DFT results

GGA-PBEsol gives a rock-salt SrO supercell with 1 of its 16 Sr atoms replaced by Ba (stress-free, space group Im-3m) (remark: not checked against measurements) a frequency of the lowest optical mode at Γ in the 32-atom cell without LO-TO splitting of 91 1/cm and a frequency of the highest zone-center optical mode (32 atoms per cell, no LO/TO splitting) of 431 1/cm.

GGA-PBEsol gives a rutile TiO2/HfO2 (101) superlattice (layers alternately 3 and 1 cation planes thick, stress-free, Pc space group) (remark: not checked against measurements; the rutile cell can't hold a distortion that may lower it) a frequency of the lowest optical mode at Γ in the 48-atom cell without LO-TO splitting of 58 1/cm and a frequency of the highest zone-center optical mode (48 atoms per cell, no LO/TO splitting) of 808 1/cm.

GGA-PBEsol gives an anatase TiO2 supercell of 16 formula units with 1 Ti replaced by Pb and 2 H added interstitially (most stable configuration found, fully relaxed cell, C2 symmetry) (remark: not checked against measurements) a frequency of the lowest optical mode at Γ in the 50-atom cell without LO-TO splitting of 47 1/cm and a frequency of the highest zone-center optical mode (50 atoms per cell, no LO/TO splitting) of 3441 1/cm.

GGA-PBEsol gives Ruddlesden-Popper Sr5Ti4O13 with 1 La_Sr + 1 Sc_Ti in a supercell of 2 formula units (most stable configuration found, fully relaxed cell, P1 symmetry) (remark: not checked against measurements) a frequency of the lowest optical mode at Γ in the 44-atom cell without LO-TO splitting of 46 1/cm and a frequency of the highest zone-center optical mode (44 atoms per cell, no LO/TO splitting) of 801 1/cm.